Simulation summary

- yttrium bismuth oxide (Y₃BiO₇) (P-1), O monovacancy (VO), 2i site at (0.45, 0.36, 0.66): r²SCAN with HSE06 band edges (remark: further charges may be stable) (2+/0) defect level above the top of the valence band 1.88 eV, (2+/0) defect level below the bottom of the conduction band 1.17 eV
- Ca₂SbF (Cmce), (1 1 0) surface plane, terminated by Sb over Ca, from the bulk band edges: HSE06 conduction band minimum below the vacuum level 2.1 eV